DFT-r2SCAN run on SrZnO₂ (strontium zinc oxide) (Pnma) finished: electron-phonon contribution to the band gap temperature coefficient at 300 K (fixed lattice) = -0.54 meV/K, electron-phonon zero-point renormalization of the band gap (fixed lattice) = -388 meV, fixed-lattice el-ph ΔEg(300 K) including ZPR = -473 meV